First-principles data

Q: What does B2GP-PLYP-D3(BJ)//ωB97X-D3(BJ) give for the gas-phase dissociative ionization e⁻ + Fe(C4H6)(CO)3 → Fe(CO)3 + 1,3-C4H6⁺ + 2 e⁻ (ligand: butadiene) (remark: not checked against measurements; the double hybrid and the other functionals disagree; spin-contaminated)?
A: The 0 K thermochemical threshold energy is 12.39 eV.

Q: What does rev-vdW-DF2 give for a 5-atom Cu cluster on the β-Si3N4(10-10) surface terminated by 4.5 NH2 and 4.5 NH per nm² (lowest form found, unreacted with the surface) (remark: the same calculation in r2SCAN+rVV10 missed its lab check; may include a change of the surface itself)?
A: The cluster binding energy per atom vs. separated adatoms on the surface (positive = bound) is 1.21 eV.

Task: estimate the r2SCAN+rVV10 result for the reaction 1/2 O2(g) → O(surface) on O/Ge(100), coverage 1.6 O nm⁻², adsorbed on the clean p(2×2) buckled-dimer reconstruction (1.28 nm² cell) (remark: this method missed its lab check on metals; a rebuilt layer, which a real surface needn't reach).
Answer: mean energy change of the reaction on going from zero to this coverage -2.58 eV and mean ΔE_rxn from 0.8 nm⁻² up to this coverage -2.67 eV

Task: estimate the a mean-field microkinetic model on rev-vdW-DF2 (worse than guessing on published processes) result for iridium thermal ALD on the Ir(211) surface by alternating Ir(acac)(CO)2 and O2 pulses (doses: 10 Pa for 2 s then 100 Pa for 10 s, with 5 s purges, acac: acetylacetonate) (remark: this model missed its lab check; every site acts as a step edge in the model; the precursor already loosens a ligand as it lands; the model has no sink for the precursor's carbon, so any that stays limits growth; no growth of Ir, with solid C favoured; that may be false, as this functional puts deposition too far uphill; not yet steady).
Answer: net Ir gain per ALD cycle at a substrate temperature of 100 °C -0.013 atoms/nm²

Q: What does rev-vdW-DF2 give for the decomposition of chemisorbed or physisorbed IrHF5 to surface-bound IrF5 and H on Al/Ir-terminated IrAl(110)?
A: The d_TS(Ir-H), breaking bond is 2.19 Å, the TS imaginary mode frequency with a frozen slab (absolute value) is 166 1/cm, the q_ads(TS), net Bader charge is -2.56 e and the zero-point energy correction to the forward activation energy is -0.04 eV.

Q: What does rev-vdW-DF2 give for an ordered monolayer of the phosphonic acid C4H11O3P (R-PO(OH)2 → RPO3H* + ½ H2, R = butyl) on clean Cu(111) (3.64 molecules per nm², 1 per cell) (remark: not checked against measurements)?
A: The SAM formation energy per molecule vs the unfunctionalized surface and gas-phase precursor (negative if exothermic) is -1.55 eV, the reaction energy per unit area relative to the uncoated surface and gas-phase molecules (negative = favorable) is -5.7 eV/nm² and the bare-surface work function Φ_0 is 5.07 eV.

Q: What does DD-PBE0 give for an O vacancy holding one H in amorphous In-Ga-Zn oxide (In:Ga:Zn = 5:1:6) (mean over sites) (remark: a learned potential made the glass; not checked against measurements; leaves out sites that trap nothing, so probably too deep for the whole film; some of its traps are shallow in r2SCAN, and may ionise in a larger cell)?
A: The (+1/-1) defect level below the bottom of the conduction band is -0.71 eV and the E_CBM − ε(+1/-1), with any energy-lowering hop made in each charge state is -0.86 eV.

Task: estimate the r2SCAN+rVV10 result for initially bare rutile SnO2(110), after replacing 0.8 O per nm² by 2 Cl each (1.29 nm² cell) (remark: from a provisional projection; sensitive to the slab's thickness).
Answer: mean Cl-Sn ICOHP for added chlorine bonded to 1 Sn -5.59 eV and mean ICOBI per Cl–Sn bond, added Cl with 1 Sn neighbours 0.75